Simulation summary

CaZr4Zn5 (P4/mmm), (110) surface, 7.1 Å film
functional: vdW-DF-C09
remark: doubtful: it includes the strain energy of another functional's geometry
γ_surf: 1.9 J m-2

Mg2Cd3ZnTe6 (Cm)
functional: DFT (PBEsol)
bulk elastic modulus: 41 GPa

KCdAs (100) (P4/nmm), slab thickness = 6.8 Å
functional: optB88-vdW
electron affinity (EA): 3.1 eV

HfWTi2O8 (C2)
functional: DFT (r2SCAN)
a: 5.533 Å
b lattice parameter: 9.811 Å
cell length c: 5.527 Å

BaSr2Zn, (110) film, about 8 Å thick (on the ordered crystal's own axes), with La for the outermost Ba
functional: N12
work function: 2.5 eV

LaYInGa (F-43m)
functional: optB86b-vdW
remark: doubtful: it includes the strain energy of another functional's geometry
formation energy from the elements: -0.5 eV atom⁻¹

Hf3Zr2S2Se8, P substituting for Se (PSe) (site 4 of 8) in a sheet, with 6.25% phosphorus
functional: hybrid DFT (HSE06)
theoretical largest eigenvalue gap in the neighborhood of the Fermi level: 1.020 eV
theoretical highest occupied to lowest unoccupied eigenvalue gap: 0.000 eV

Co2P2O7 (010) (P2_1/c), slab thickness = 4.8 Å
functional: hybrid DFT (HSE06)
remark: not the ground state
E_vac − E_VBM: 7.9 eV

ordered Hf0.6Zr0.4C (I4/mmm)
functional: DFT (r2SCAN)
average DOS within approximately ±0.2 eV of the Fermi level: 0.118 states/eV per atom

YWN3 (C2/c)
functional: DFT (r2SCAN)
formation energy from the elements: -1.2 eV atom⁻¹

LaScNi2Si2 (P-3m1), (11-20) surface, 8.2 Å film
functional: HISS
theoretical energy gap: 0.0 eV

CdHgSe2 (I-42d), As substituting for Se, 1 in 16
functional: DFT (PBEsol)
substitutional energy: 1.5 eV

InMnVF6 (P312), neutral Mn interstitial, 27-atom cell, from the pure elements
functional: DFT (r2SCAN)
remark: doubtful: the cells may be in different spin or electronic states, so their differences needn't come from the stated change
formation enthalpy: 0.0 eV

UIrSi3 (100) (I4mm), slab thickness = 6.2 Å
functional: MACE-MPA-0 (machine-learned potential)
γ_surf: 1.5 J m-2

RbKPt2O4 (010) (Amm2), slab thickness = 11.8 Å
functional: r²SCAN+rVV10
theoretical energy gap: 0.0 eV

Au2Ag7Ga2 (010) (C2/m), slab thickness = 4.0 Å
functional: HSEsol
remark: doubtful: it includes the strain energy of another functional's geometry
γ_surf: 1.2 J m-2